uranium arsenide [#221] by GGA-PBEsol -> ΔEf -0.46 eV atom⁻¹; vs measured: UAs (Fm-3m): formation enthalpy -234.3 kJ/mol (298 K)
PbCdRb2 [#63] by HSE -> ΔEf -0.19 eV atom⁻¹